Simulation summary

According to MACE-MPA-0 (machine-learned potential), monoclinic Sc4CuO7 in No. 12 has a volume of 11.3 Å³ per atom. At the DFT-r2SCAN level, In3AlN2Sb2 in Pmm2 shows a density of 6.056 g/cm³, a mean distance to the nearest neighbour of 2.259 Å, a lattice constant a of 3.450 Å, a lattice constant b of 8.519 Å, a lattice constant c of 5.998 Å and a mean distance from the Sb site to its 4 nearest neighbours of 2.822 Å. According to DFT-r2SCAN, orthorhombic Ba2SrO3 in No. 71 (Imm2-type ordering) has a volume of 19.9 Å³ per atom. According to DFT-PBEsol, orthorhombic CsPbBr3 (uniaxial ε_[010] = -2.4%, ε_⊥ = 0) has a median energy of the optical transitions of 5.758 eV, an energy relative to the unstrained cell of 2.052 meV/atom and a uniaxial stress, positive in tension of -0.699 GPa.